At the GGA-PBEsol level, a perfect crystal of bcc Mo (uniaxial extension normal to (111), 0 K, transverse dimensions held constant, no shearing, minimal periodic cell forbids slip, + = tension) shows a stress along the loading direction at 18% strain of 39.3 GPa, a stress along the loading direction at 21% strain of 41.7 GPa, a stress along the loading direction at 24% strain of 43.7 GPa, a stress along the loading direction at 27% strain of 45.2 GPa, a stress along the loading direction at 30% strain of 45.9 GPa and a stress along the loading direction at 31.5% strain of 45.9 GPa.
At the RPBE level, a perfect crystal of fcc Cu (uniaxial extension normal to (210), 0 K, transverse dimensions held constant, no shearing, minimal periodic cell forbids slip, + = tension) shows a stress along the loading direction at 32.25% strain of 17.2 GPa, a stress along the loading direction at 33% strain of 17.2 GPa, a stress along the loading direction at 36% strain of 17.1 GPa and a stress along the loading direction at 39% strain of 17.0 GPa.